First-principles data

cotunnite (PbCl₂) in #62, point defect Au_Pb, 1 in 8 by mBJ → M_tot per cell 1 μ_B, max. atomic spin moment ms 0.471 μ_B
In2Ga3AlN6 in P3m1, C substituting for N (site 3 of 6), 1 in 24 by DFT-PBEsol (remark: doubtful) → M_tot per cell 0.222 μ_B, max. atomic spin moment ms 0.026 μ_B
Ga₈Te₂Se₃S₃ in #156, point defect Ge_Ga (site 2 of 8), 1 in 24 by PBEsol0 (remark: doubtful) → M_tot per cell 1 μ_B
Sn2GeSiO8 in P2, neutral Sn vacancy (site 1 of 2), 48-atom cell by r²SCAN+D3(BJ)-ATM → M_tot per cell 4 μ_B, max. atomic spin moment ms 0.685 μ_B
ordered Ge₁.₅Si₁.₅N₄ in #5, point defect v_N (q = 0) (site 3 of 4), 28-atom cell by TPSS (remark: doubtful) → M_tot per cell 1 μ_B
Ba₅SrO₆ in #12, point defect Rb_Ba (site 1 of 3), 1 in 10 by SCAN (remark: doubtful) → M_tot per cell 1 μ_B
Sr₄PtO₆ in #167, point defect Rh_Pt, 1 in 4 by DFT-PBE → M_tot per cell 1 μ_B, max. atomic spin moment ms 0.439 μ_B
ordered Sn₀.₂₅Si₀.₇₅O₂ in #71, point defect Bi_Sn, 1 in 4 by DFT-PBEsol → M_tot per cell 0.926 μ_B, max. atomic spin moment ms 0.135 μ_B
W₂MoS₃Se₃, point defect P_Se (site 3 of 3) in a sheet, 16.7% P by DFT-PBEsol (remark: doubtful) → M_tot per cell 0.427 μ_B, max. atomic spin moment ms 0.060 μ_B
cubic SrTiO₃ in #221, point defect Ti_Sr (q = 0), 40-atom cell by DFT-PBE → M_tot per cell 1.998 μ_B, max. atomic spin moment ms 1.511 μ_B
α-LiIO₃, point defect Li_I (q = 0), 30-atom cell by PBE+D3(BJ) → M_tot per cell 2 μ_B, max. atomic spin moment ms 0.224 μ_B
moganite (SiO₂) in #15, point defect N_O (site 2 of 3), 4.17% N by DFT-PBEsol → M_tot per cell 1 μ_B, max. atomic spin moment ms 0.539 μ_B
Al3AsSb2 in P3m1, neutral Al vacancy (site 3 of 6), 48-atom cell by DFT-r2SCAN (remark: doubtful: the moment doesn't fit the electron count, so bands are partly filled on this k-mesh) → M_tot per cell 0.873 μ_B, max. atomic spin moment ms 0.223 μ_B
Mg₂Zn₂SSe₃ in #156, point defect Al_Zn (next to 4 Se), 25% Al by DFT-PBEsol (remark: doubtful) → M_tot per cell 0.218 μ_B, max. atomic spin moment ms 0.027 μ_B
MgZn₅S₃Se₃ in #156, point defect In_Zn (site 1 of 5), 1 in 15 by MS2 (remark: doubtful: the moment doesn't fit the electron count, so bands are partly filled on this k-mesh) → M_tot per cell 0.875 μ_B, max. atomic spin moment ms 0.248 μ_B
Cs4PCl in Pmc21, neutral Cl vacancy, 24-atom cell by DFT-PBEsol (remark: doubtful: the moment doesn't fit the electron count, so bands are partly filled on this k-mesh) → M_tot per cell 0.853 μ_B, max. atomic spin moment ms 0.008 μ_B
CdZnO2 in P3m1, Cu substituting for Zn, under -2.4% of biaxial strain in the (0001) plane (on the ordered crystal's own axes), 1 in 9 by PBEsol+U → M_tot per cell 1.074 μ_B, max. atomic spin moment ms 0.549 μ_B
NaH₂As₃O₉ in #2, point defect v_As (q = 0) (site 1 of 3), 30-atom cell by DFT-r2SCAN → M_tot per cell 3 μ_B, max. atomic spin moment ms 0.871 μ_B
beta-Ga2O3 in C2/m, neutral Ga vacancy (4-fold site), 30-atom cell by PBE+D3(BJ) → M_tot per cell 3 μ_B, max. atomic spin moment ms 0.657 μ_B
hexagonal graphite (C), point defect v_C (q = 0) (site 1 of 2), under +3% of biaxial strain in the (0001) plane, 48-atom cell by rVV10 (remark: doubtful: the moment doesn't fit the electron count, so bands are partly filled on this k-mesh) → M_tot per cell 2.443 μ_B, max. atomic spin moment ms 0.225 μ_B
GaVC2 in R3m, W substituting for V, 1 in 7 by DFT-PBEsol (remark: doubtful) → M_tot per cell 0.165 μ_B, max. atomic spin moment ms 0.030 μ_B
WMoS₃Se in #8, point defect Fe_Mo (next to 5 S and 1 Se), 1 in 4 by DFT-PBEsol → M_tot per cell 2 μ_B, max. atomic spin moment ms 1.962 μ_B
In₂AlGaSSe₃ in #156, point defect Ge_Al, 1 in 4 by PBE+D3(BJ) (remark: doubtful: the moment doesn't fit the electron count, so bands are partly filled on this k-mesh) → M_tot per cell 0.556 μ_B, max. atomic spin moment ms 0.094 μ_B
In₃Ga₂AlN₆ in #8, point defect v_Ga (q = 0) (site 1 of 2), 36-atom cell by DFT-PBE → M_tot per cell 2.965 μ_B, max. atomic spin moment ms 0.450 μ_B
MgGeN₂ in #156, point defect C_N (next to 1 Ge), under +1.6% of biaxial strain in the (0001) plane (on the ordered crystal's own axes), 1 in 18 by DFT-PBEsol → M_tot per cell 1.074 μ_B, max. atomic spin moment ms 0.357 μ_B
InGaS2 in Pmn21, neutral In vacancy, 32-atom cell by DFT-r2SCAN (remark: doubtful: the moment doesn't fit the electron count, so bands are partly filled on this k-mesh) → M_tot per cell 0.855 μ_B, max. atomic spin moment ms 0.238 μ_B
Hf3TiO8 in Fmm2, Ta substituting for Hf (8-fold site), 1 in 6 by PW91 (remark: doubtful) → M_tot per cell 1 μ_B
MgZnO2 in P3m1, neutral Zn vacancy, under -4.5% of biaxial strain in the (0001) plane, 36-atom cell by PBE+D3 → M_tot per cell 1.995 μ_B, max. atomic spin moment ms 0.331 μ_B
ScBi₂GaO₆ in #146, point defect Pb_Bi (site 1 of 2), 1 in 8 by DFT (LDA) → M_tot per cell 1 μ_B, max. atomic spin moment ms 0.268 μ_B
CdPSe₃ in #148, point defect S_P, 12.5% S by rev-vdW-DF2 (remark: doubtful: the moment doesn't fit the electron count, so bands are partly filled on this k-mesh) → M_tot per cell 0.749 μ_B, max. atomic spin moment ms 0.114 μ_B
ordered AlAs₀.₅Sb₀.₅ in #156, point defect Asᵢ (q = 0), 48-atom cell by DFT-r2SCAN (remark: doubtful) → M_tot per cell 0.110 μ_B, max. atomic spin moment ms 0.015 μ_B
InGa₃Al₂N₆ in #156, point defect Se_N (site 5 of 6), 1 in 18 by DFT (LDA) (remark: doubtful) → M_tot per cell 0.109 μ_B, max. atomic spin moment ms 0.016 μ_B